{"compound": "hydroxylated hexagonal La2O3(0001), with 10.0 OH per nm²", "system": "etch step HF(g) → F (on 1 La) + H (on 1 OH), with the surface's La-O parted (HF splitting its H-F bond, starting over La and O), 1.20 nm² surface cell", "method": "r2SCAN+rVV10", "remark": "the surface has many forms, and lower ones may exist; the surface is metastable, as it has a lower form", "zero-point correction to the adsorption energy before reaction [eV]": 0.06, "zero-point correction to the reaction energy (from the separated reactants to the product) [eV]": 0.10}
{"compound": "amorphous In-Ga oxide (In:Ga = 3:1)", "system": "In atom (bonded to 6 O; to 5 O without the defect; 3.61 Å from the defect) at interstitial H (charge -1; as H on metal; nearest metals Ga at 1.6 Å, In at 2.4 Å, In at 3.1 Å, In at 3.3 Å and Ga at 3.6 Å)", "method": "r2SCAN", "remark": "such values missed their lab check, which had only other elements; a learned potential made the glass; usually not the lowest form at this charge; includes a lasting rearrangement of the glass", "quadrupole coupling C_Q of ¹¹⁵In [MHz]": 215, "field-gradient asymmetry η": 0.53}
{"compound": "decomposition of SiH3CH3* to SiH2CH3* + H* over silicon-terminated tetragonal MoSi2(112) with preadsorbed bromine (6.5 atoms/nm²)", "system": "surface cell area 1.24 nm²", "method": "RPBE//rev-vdW-DF2", "remark": "not checked against measurements; the surface itself rearranges; the layer rearranges into a higher form than its reference, and a lower one may exist; the layer has a lower arrangement that the search missed", "reaction energy (each species adsorbed separately) [eV]": 0.62}
{"compound": "Cu", "space_group": "Fm-3m", "system": "cleavage fracture on a (100) plane decorated with Al_Cu substitutional defects, 3.92 Al atoms/nm² (1 per 4 primitive surface cells), charge-neutral supercell, cleaved between atomic layers 1.79 Å apart, Al on the relaxed cleavage surface", "method": "r2SCAN", "work function (of the face with Al) [eV]": 4.54}
{"compound": "single Pd adatom at a triangular-microfacet step edge (B step) on the (0001) face of Ru", "method": "transition-state theory on PBEsol", "remark": "the same calculation in r2SCAN+rVV10 missed its lab check on barriers; the prefactor is assumed, and may be tenfold off", "rate per path of descending the step by exchange (25 °C) [s⁻¹]": 2.5e-08, "rate per path of descending the step by exchange (100 °C) [s⁻¹]": 0.00025, "rate per path of descending the step by exchange (250 °C) [s⁻¹]": 9.1, "rate per path of descending the step by exchange (400 °C) [s⁻¹]": 3100}
{"compound": "silicon nitride wet-etch step in which H2O cleaves the Si-N bond of the model cluster Si(OH)3-NHSiH3 in aqueous solution", "system": "microsolvated with 1 extra H2O, in neat H2O, associative (via adduct)", "method": "PBE0-D3(BJ)/SMD//B3LYP-D4", "remark": "this method missed its lab check", "Gibbs energy of the reactant complex relative to the separated reactants (25 °C) [kJ/mol]": 8.9, "Gibbs energy of the first transition state relative to the separated reactants (Si-O forms and 2 H transfers, 25 °C) [kJ/mol]": 91.6, "Gibbs energy of the intermediate relative to the separated reactants (adduct, 25 °C) [kJ/mol]": 27.6, "Gibbs energy of the product complex relative to the separated reactants (25 °C) [kJ/mol]": -19.4}
{"compound": "HfZrO4", "space_group": "Pc", "system": "Mg on Hf's site next to Si on Hf's site, polar orthorhombic phase, Hf and Zr in alternate (001) planes, charge -2, C1 symmetry, local vibrational mode: the 3rd highest of 3, mostly of atoms other than the defect's Si", "method": "RPBE at r2SCAN's lattice", "remark": "its lab check passed, but had no case like this", "harmonic wavenumber [cm-1]": 826}
{"compound": "amorphous SiO2 slab bearing 4.1 OH per square nanometer of surface", "system": "band of the bend of OH bonded to Si (mixed with the rock of CH3 bonded to C; rock of CH3 bonded to N; the highest in wavenumber of 3 such; 2 modes per cell) at the reacting site before the step (O)2Hf(NEtMe)2* + H2O → (O)2Hf(NEtMe)(OH)* + HNEtMe (earlier: Hf(NEtMe)4 binds at O-H and loses NEtMe as HNEtMe, then the grafted group loses NEtMe as HNEtMe to another O-H), cell area 1.5 nm²", "method": "r2SCAN+rVV10", "remark": "not checked against measurements; one small patch, and a learned potential made the glass", "infrared intensity (per cell, field normal to the surface) [km/mol]": 33}
{"compound": "tetragonal SrTiO3", "space_group": "I4/mcm", "system": "vacancy of O next to interstitial H, charge +1, Cs but nearly C2v symmetry, local vibrational mode: the 3rd highest of 3, a bend or wag of H across its bonds to Ti and Ti", "method": "r2SCAN", "remark": "the perfect host has unstable modes in r2SCAN; the H fills the vacancy; may lie within the host's longitudinal optical band", "share of the mode's kinetic energy (on the defect's H)": 0.93, "angle of the motion from the c axis (for the defect's H) [degrees]": 79}
{"compound": "Co on the Ni site at the Σ11 (113)[1-10] symmetric tilt grain boundary in fluorite NiSi2", "system": "one solute per 0.72 nm² of boundary area", "method": "RPBE", "remark": "not checked against measurements", "segregation energy from a substitutional site in bulk NiSi2 (negative if bound) (most stable site) [eV]": 0.15}
{"compound": "F_O in amorphous In-Ga-Zn-O (In:Ga:Zn = 2:1:1)", "system": "site-averaged", "method": "r2SCAN", "remark": "a learned potential made the glass; not checked against measurements; a lower hop is often missed; one hop doesn't show how mobile it is", "lowest single-hop barrier (charge +1, F moves to another place) [eV]": 1.79}
{"compound": "reaction TiCpCl3(g) + 7/6 Si3H8(g) → TiSi2(s) + 3/2 SiCl2(g) + 5/2 C2H2(g) + 14/3 H2(g)", "method": "rev-vdW-DF2", "remark": "this method missed its lab check, putting depositions too far uphill", "electronic reaction energy [eV]": 7.55, "reaction free energy with each gas at 1 bar (200 °C) [eV]": 3.06, "reaction free energy with each gas at 1 bar (300 °C) [eV]": 2.23, "reaction free energy with each gas at 1 bar (400 °C) [eV]": 1.39}
{"compound": "SeZn", "system": "Fe dopant on a Zn site, energetically preferred configuration in each charge state", "method": "r2SCAN", "remark": "not checked against measurements", "isotropic principal value of the elastic dipole (positive if it expands the crystal) (charge +1, Fermi level at the valence band top) [eV]": 1.4}
{"compound": "beta-Ga2O3 (010) (clean surface)", "system": "C atom (in C4H10Al; bonded to 2 H, C and Al) of reacted AlEt3 (split into C4H10Al (on Ga and O) and C2H5 (on Ga)), surface concentration Γ = 0.73 nm⁻²", "method": "PBEsol ΔSCF on r2SCAN+rVV10 geometries", "remark": "its lab check passed, but had no case like this; the surface is metastable, as it has a lower form; other products may be lower", "core-level C 1s binding energy (from the vacuum level of the adsorbate-free surface, calibrated to one measured line) [eV]": 289.56}
{"compound": "h-BN", "space_group": "P63/mmc", "system": "Si on B's site next to a vacancy of B, at the measured lattice, charge -3, spin 1/2, about C1 symmetry, nucleus: Si with 3 N at 1.69 to 1.80 Å, part of the defect and with the most spin", "method": "PBEsol on HSE06 geometries", "net spin on the atom (in its Voronoi cell) [electrons]": 0.504}
{"compound": "initially bare Ir(100), after adsorbing 0.9 Cl per nm²", "system": "removal of one surface atom as Ir(g), 1.18 nm² cell", "method": "RPBE//r2SCAN+rVV10", "remark": "not checked against measurements; an upper bound", "removal energy (at the easiest site found, with any ligands taken from the surface) [eV]": 6.83}